Calculated properties

crystal; space group; measured; theory; result
tetragonal Sn2SbSe; P4mm, no. 99; -; r2SCAN+rVV10; "permittivity at 633 nm (ε1) -15; permittivity at 633 nm (ε2) 32"
SiNF; Pmn21; -; r2SCAN+rVV10; "field gradient Vzz (Si) 1.79 ×10²¹ V/m²; field gradient's asymmetry (Si) 0.45; field gradient Vzz (N) -5.55 ×10²¹ V/m²; field gradient's asymmetry (N) 0.02; quadrupole coupling size (N) 2.74 MHz; highest NQR line (N) 2.07 MHz"
rhombohedral CsPF6; R-3m, no. 166; -; r2SCAN; distance to the next valence band 0.00 eV
hexagonal Ti3V2Ge3; P63/mcm, no. 193; -; r2SCAN; formation energy -0.68 eV per atom
Zr2GeSb; R-3m; -; r2SCAN; "quadrupole coupling size (Ge) 1.38 MHz; highest NQR line (Ge) 0.229 MHz; field gradient Vzz (Sb) -2.31 ×10²¹ V/m²; field gradient's asymmetry (Sb) 0.00; quadrupole coupling size (Sb) 30.3 MHz; highest NQR line (Sb) 9.10 MHz"
monoclinic AgPbAsS3; P21/c, no. 14; -; r2SCAN; "electrons per atom (filled shells, Ag 4d) 9.8; band centre from the valence band top (filled shells, Ag 4d) -3.08 eV; electrons per atom (filled shells, Pb 6s) 1.9; band centre from the valence band top (filled shells, Pb 6s) -7.17 eV; electrons per atom (filled shells, Pb 6p) 1.5; electrons per atom (filled shells, As 4s) 1.7"
triclinic Tl2UTe2O8; P-1, no. 2; -; r2SCAN; "elastic constant (C24) -1.4 GPa; elastic constant (C25) 2.7 GPa; elastic constant (C26) 11.6 GPa; elastic constant (C34) -3.5 GPa; elastic constant (C35) 18.5 GPa; elastic constant (C36) 4.7 GPa"
trigonal La2ScP3; P-3m1, no. 164; -; HSE06; theoretical band gap 0.00 eV
Ca2ZrF8; I-42m; -; r2SCAN; "mean Bader basin volume (Ca) 11.9 Å³; mean Bader basin volume (Zr) 9.3 Å³; mean Bader basin volume (F) 14.8 Å³"
triclinic Au2Sb3Xe2F19; P-1, no. 2; -; r2SCAN+rVV10; electron effective mass 19.00 electron masses
monoclinic In2HfI2Cl4; C2/m, no. 12; -; r2SCAN+rVV10 shifted to the HSE06 gap; "refractive index at long wavelengths 2.16; electronic permittivity 4.67; refractive index at 589 nm 2.28; birefringence at long wavelengths 0.240; birefringence at 589 nm 0.310; Abbe number 12"
rhombohedral Mg3Pd2Al7; R-3m, no. 166; -; r2SCAN; resistivity times mean free path along worst axis 25.1 ×10⁻¹⁶ Ω m²
BaLaAlO4; P212121; -; r2SCAN; "electron mass (along c) 2.3 m_e; electron mass (along b) 2.5 m_e; electron mass (along a) 4.7 m_e"
tetragonal NaFeO2; P41212, no. 92; NaFeO2 (phase not stated): density = 4.05 g/cm³; r2SCAN+U; "shear modulus 22.5 GPa; Young's modulus 61.0 GPa; Poisson ratio 0.36; density 3.31 g/cm³; hydrostatic bulk modulus 64.9 GPa; universal anisotropy index 2.4"
Ba4InSn3; Pmm2; -; r2SCAN; states at Fermi level with spin-orbit coupling 0.40 per eV per atom
monoclinic CaHgTi2O6; C2/c, no. 15; -; r2SCAN; formation energy -2.75 eV per atom